First-principles data

Formula & System & Functional & Remark & Result \\
\hline
perovskite BaZrO3 & (110) film at +2% biaxial strain, space group Ibam & r2SCAN+rVV10 & not checked against measurements & average length of the bonds to barium 2.984 Å; minimum Ba bond distance d_min 2.925 Å; ECN of Ba 11.8; maximum Ba displacement from the ideal position 0.00 Å; average length of the bonds to zirconium 2.117 Å; minimum Zr bond distance d_min 2.105 Å \\
perovskite-phase BaTiO3 with 2 aluminum substituted for titanium and 1 oxygen vacancy for every 8 formula units & lowest-energy configuration found, relaxed to zero stress, space group P4mm & r2SCAN+rVV10 & not checked against measurements & average length of the bonds to barium 2.812 Å; minimum Ba bond distance d_min 2.759 Å; ECN of Ba 11.4; maximum Ba displacement from the ideal position 0.08 Å; average length of the bonds to titanium 1.962 Å; minimum Ti bond distance d_min 1.833 Å \\
perovskite SrTiO3 with 7 Sr replaced by Ba in a supercell of 8 formula units & single stress-free SQS cell, R3m & r2SCAN+rVV10 & not checked against measurements & average length of the bonds to barium 2.824 Å; minimum Ba bond distance d_min 2.757 Å; ECN of Ba 11.9; maximum Ba displacement from the ideal position 0.10 Å; average length of the bonds to strontium 2.779 Å; minimum Sr bond distance d_min 2.690 Å \\
Ba-substituted rocksalt MgO (2 Ba_Mg per 16-f.u. cell) & one quasi-random cell, stress-free, space group Fmm2 & r2SCAN+rVV10 & not checked against measurements; the rock-salt cell is partly reconstructed & average length of the bonds to barium 2.591 Å; minimum Ba bond distance d_min 2.485 Å; ECN of Ba 6.7; maximum Ba displacement from the ideal position 0.54 Å; average length of the bonds to magnesium 2.086 Å; minimum Mg bond distance d_min 1.989 Å \\
Mg/Ta-substituted BaTiO3 in the perovskite structure (1 Ti-site Mg and 2 Ti-site Ta per 8 f.u.) & lowest-energy configuration found, relaxed to zero stress, space group Cm & r2SCAN+rVV10 & not checked against measurements & average length of the bonds to barium 2.849 Å; minimum Ba bond distance d_min 2.738 Å; ECN of Ba 11.9; maximum Ba displacement from the ideal position 0.13 Å; average length of the bonds to magnesium 2.104 Å; minimum Mg bond distance d_min 2.090 Å \\
RP Ba2ZrO4 & (001)-oriented film under +2% biaxial strain, space group P42/ncm & r2SCAN+rVV10 & not checked against measurements & average length of the bonds to barium 2.868 Å; minimum Ba bond distance d_min 2.594 Å; ECN of Ba 8.2; maximum Ba displacement from the ideal position 0.06 Å; average length of the bonds to zirconium 2.120 Å; minimum Zr bond distance d_min 2.097 Å \\
perovskite phase of BaSnO3 & (111) film at 0% biaxial strain, space group Pm-3m & r2SCAN+rVV10 & not checked against measurements & average length of the bonds to barium 2.914 Å; minimum Ba bond distance d_min 2.914 Å; ECN of Ba 12.0; maximum Ba displacement from the ideal position 0.00 Å; average length of the bonds to tin 2.060 Å; minimum Sn bond distance d_min 2.060 Å \\
BaTiO3 (4H) & P21 space group, no applied stress & r2SCAN+rVV10 & not checked against measurements; the 4H hexagonal cell's phonons weren't tested & average length of the bonds to barium 2.901 Å; ECN of Ba 11.8; average length of the bonds to titanium 1.951 Å; ECN of Ti 5.6 \\
perovskite SrTiO3 with 3 Sr replaced by Ba in a supercell of 4 formula units & lowest arrangement found, (001) film clamped to the lattice of LaNiO3, space group P4mm & r2SCAN+rVV10 & not checked against measurements; for one orientation of the dopants & average length of the bonds to barium 2.783 Å; minimum Ba bond distance d_min 2.700 Å; ECN of Ba 11.0; maximum Ba displacement from the ideal position 0.23 Å; average length of the bonds to strontium 2.715 Å; minimum Sr bond distance d_min 2.620 Å \\
perovskite SrTiO3 with 3 Sr replaced by Ba in a supercell of 4 formula units & lowest arrangement found, (001) film at +2% biaxial strain, space group Pmm2 & r2SCAN+rVV10 & not checked against measurements; for one orientation of the dopants & average length of the bonds to barium 2.836 Å; minimum Ba bond distance d_min 2.755 Å; ECN of Ba 11.8; maximum Ba displacement from the ideal position 0.13 Å; average length of the bonds to strontium 2.786 Å; minimum Sr bond distance d_min 2.641 Å \\
perovskite SrZrO3 with 2 Sr replaced by Ba in a supercell of 8 formula units & single stress-free SQS cell, P21/m & r2SCAN+rVV10 & not checked against measurements & average length of the bonds to barium 2.844 Å; minimum Ba bond distance d_min 2.641 Å; ECN of Ba 9.6; maximum Ba displacement from the ideal position 0.08 Å; average length of the bonds to strontium 2.719 Å; minimum Sr bond distance d_min 2.536 Å \\
RP Ba2TiO4 & stress-free, space group Cmcm & r2SCAN+rVV10 & not checked against measurements; functionals give different space groups & average length of the bonds to barium 2.793 Å; minimum Ba bond distance d_min 2.739 Å; ECN of Ba 8.9; maximum Ba displacement from the ideal position 0.04 Å; average length of the bonds to titanium 1.980 Å; minimum Ti bond distance d_min 1.927 Å \\
perovskite BaTiO3 with 7 Ti replaced by Zr in a supercell of 8 formula units & one SQS realization, zero-stress geometry, s.g. P1 & r2SCAN+rVV10 & not checked against measurements; its symmetry isn't settled & average length of the bonds to barium 2.947 Å; minimum Ba bond distance d_min 2.894 Å; ECN of Ba 12.0; maximum Ba displacement from the ideal position 0.06 Å; average length of the bonds to zirconium 2.093 Å; minimum Zr bond distance d_min 2.074 Å \\